Task: estimate the r2SCAN result for a (10-1)-oriented LaSb<sub>3</sub>Se<sub>6</sub> surface (P2<sub>1</sub>/m, #11) (remark: on (10−1), next to Sb and Se).
Answer: r2SCAN H<sub>2</sub>(g) dissociative chemisorption barrier 1.09 eV, dissociative chemisorption energy of H<sub>2</sub> with fragments on neighbouring sites at the r²SCAN level 0.89 eV and r2SCAN transition-state energy for H<sub>2</sub> dissociation 1.09 eV

Q: What does r2SCAN give for a (0001)-oriented In<sub>2</sub>Ta<sub>3</sub>S<sub>6</sub> surface (R32, #155) (remark: on (0001), next to In and S)?
A: The r2SCAN H<sub>2</sub>(g) dissociative chemisorption barrier is 2.02 eV and the r2SCAN transition-state energy for H<sub>2</sub> dissociation is 2.02 eV.

Task: estimate the r2SCAN result for the (111) surface of FePt2Cu (P4/mmm) (remark: on (111), nearest to Pt).
Answer: r2SCAN H<sub>2</sub>(g) dissociative chemisorption barrier 0.02 eV and r2SCAN transition-state energy for H<sub>2</sub> dissociation 0.02 eV

Q: What does r2SCAN give for a (101)-oriented Li<sub>2</sub>Rh<sub>2</sub>ZnAl<sub>2</sub>Si surface (P-4m2, #115) (remark: on the ZnAl side of (101), next to Al and Rh)?
A: The r2SCAN H<sub>2</sub>(g) dissociative chemisorption barrier is 0.38 eV, the r2SCAN transition-state energy for H<sub>2</sub> dissociation is 0.38 eV and the dissociative chemisorption energy of H<sub>2</sub> with fragments on neighbouring sites at the r²SCAN level is -0.37 eV.

Task: estimate the r2SCAN result for a (001)-oriented Ra<sub>28</sub>In<sub>24</sub>OSe<sub>19</sub> surface (Cm, #8) (remark: on the Ra side of (001), next to In and Ra).
Answer: r2SCAN H<sub>2</sub>(g) dissociative chemisorption barrier 0.7 eV, r2SCAN transition-state energy for H<sub>2</sub> dissociation 0.70 eV and dissociative chemisorption energy of H<sub>2</sub> with fragments on neighbouring sites at the r²SCAN level 0.30 eV

Q: What does r2SCAN give for a (001)-oriented Zr<sub>2</sub>SiAsSeS surface (P-4m2, #115) (remark: on (001), next to Se and Zr)?
A: The r2SCAN H<sub>2</sub>(g) dissociative chemisorption barrier is 2.08 eV, the r2SCAN transition-state energy for H<sub>2</sub> dissociation is 2.08 eV and the dissociative chemisorption energy of H<sub>2</sub> with fragments on neighbouring sites at the r²SCAN level is 1.80 eV.

Q: What does r2SCAN give for a (001)-oriented Zr<sub>2</sub>NiSi<sub>4</sub>SbTe surface (P4mm, #99) (remark: on the second side of (001), next to Te and Zr)?
A: The r2SCAN H<sub>2</sub>(g) dissociative chemisorption barrier is 2 eV and the r2SCAN transition-state energy for H<sub>2</sub> dissociation is 2.00 eV.

Q: What does r2SCAN give for a (112)-oriented Ni<sub>2</sub>Cu<sub>2</sub>Zn<sub>3</sub>Sn surface (P-4m2, #115) (remark: on (112), nearest to Ni)?
A: The r2SCAN H<sub>2</sub>(g) dissociative chemisorption barrier is 0.15 eV.

Q: What does r2SCAN give for a (100)-oriented Rh2O3(II)-type Cr<sub>2</sub>O<sub>3</sub> surface (remark: on (100), next to Cr and O)?
A: The r2SCAN H<sub>2</sub>(g) dissociative chemisorption barrier is 0.34 eV, the dissociation barrier of adsorbed H<sub>2</sub> (r2SCAN) is 0.60 eV, the r2SCAN transition-state energy for H<sub>2</sub> dissociation is 0.34 eV and the dissociative chemisorption energy of H<sub>2</sub> with fragments on neighbouring sites at the r²SCAN level is -0.09 eV.

Task: estimate the r2SCAN result for a (11-20)-oriented Hg<sub>2</sub>TeS surface (R3m, #160) (remark: on (11−20), next to Hg and S).
Answer: r2SCAN H<sub>2</sub>(g) dissociative chemisorption barrier 0.87 eV, dissociative chemisorption energy of H<sub>2</sub> with fragments on neighbouring sites at the r²SCAN level 0.27 eV and r2SCAN transition-state energy for H<sub>2</sub> dissociation 0.87 eV

Q: What does r2SCAN give for a (010)-oriented MgTiN<sub>2</sub> surface (Pmc2<sub>1</sub>, #26) (remark: on (010), next to Mg and N)?
A: The r2SCAN H<sub>2</sub>(g) dissociative chemisorption barrier is 0.37 eV, the dissociation barrier of adsorbed H<sub>2</sub> (r2SCAN) is 0.47 eV, the r2SCAN transition-state energy for H<sub>2</sub> dissociation is 0.37 eV and the dissociative chemisorption energy of H<sub>2</sub> with fragments on neighbouring sites at the r²SCAN level is -0.11 eV.

Task: estimate the r2SCAN result for the (010) surface of Zr2Si3S (Cmcm) (remark: on (010), next to S and Zr).
Answer: r2SCAN H<sub>2</sub>(g) dissociative chemisorption barrier 1.67 eV, r2SCAN transition-state energy for H<sub>2</sub> dissociation 1.67 eV and dissociative chemisorption energy of H<sub>2</sub> with fragments on neighbouring sites at the r²SCAN level 1.44 eV